Computed values

Pb2SnF8 (No. 12) by HSE06 => avg. NN distance at the Pb site (8 neighbors) 2.629 angstrom